Calculated properties

## Ba4HgI5 (space group Immm)
r2SCAN+rVV10 shifted to the HSE06 gap results
computed optical absorption onset relative to Eg: 0.20 eV
E_onset (direct absorption, α = 10/μm): 1.15 eV
coefficient of direct absorption for 589 nm light: 8.5 per μm
ideal solar cell efficiency for a 0.5 μm thick absorber with direct absorption only: 13.1 %

## BiInSn2Te5 (space group Cmc21)
r2SCAN shifted to the HSE06 gap + SOC results
computed optical absorption onset relative to Eg: 0.11 eV
E_onset (direct absorption, α = 10/μm): 1.20 eV
coefficient of direct absorption for 589 nm light: 56 per μm
ideal solar cell efficiency for a 0.5 μm thick absorber with direct absorption only: 23.8 %

## SrAu2O2 (space group I41/amd)
r2SCAN shifted to the HSE06 gap + SOC results
computed optical absorption onset relative to Eg: 0.08 eV
E_onset (direct absorption, α = 10/μm): 2.72 eV
coefficient of direct absorption for 589 nm light: 3.2 per μm
ideal solar cell efficiency for a 0.5 μm thick absorber with direct absorption only: 24.8 %

## Rb4NaCuO2Se (space group P4/mmm)
r2SCAN+rVV10 shifted to the HSE06 gap results
computed optical absorption onset relative to Eg: 0.83 eV
E_onset (direct absorption, α = 10/μm): 3.84 eV
coefficient of direct absorption for 589 nm light: 0.00 per μm
ideal solar cell efficiency for a 0.5 μm thick absorber with direct absorption only: 4.0 %

## NbON (space group P21/m)
r2SCAN shifted to the HSE06 gap results
computed optical absorption onset relative to Eg: 0.25 eV
E_onset (direct absorption, α = 10/μm): 3.24 eV
coefficient of direct absorption for 589 nm light: 0.00 per μm
ideal solar cell efficiency for a 0.5 μm thick absorber with direct absorption only: 7.7 %

## C16H16CuN4O8 (space group P-1)
r2SCAN+rVV10 shifted to the HSE06 gap results
computed optical absorption onset relative to Eg: 0.01 eV
E_onset (direct absorption, α = 10/μm): 5.34 eV
coefficient of direct absorption for 589 nm light: 0.00 per μm
ideal solar cell efficiency for a 0.5 μm thick absorber with direct absorption only: 7.9 %

## Cs2InSn2Br7 (space group I4/mmm)
r2SCAN+rVV10 shifted to the HSE06 gap results
computed optical absorption onset relative to Eg: 0.00 eV
E_onset (direct absorption, α = 10/μm): 2.07 eV
coefficient of direct absorption for 589 nm light: 11 per μm
ideal solar cell efficiency for a 0.5 μm thick absorber with direct absorption only: 32.8 %

## Ac3ScP2N6 (space group P-3m1)
r2SCAN shifted to the HSE06 gap results
computed optical absorption onset relative to Eg: 0.22 eV
E_onset (direct absorption, α = 10/μm): 2.91 eV
coefficient of direct absorption for 589 nm light: 1.0 per μm
ideal solar cell efficiency for a 0.5 μm thick absorber with direct absorption only: 18.0 %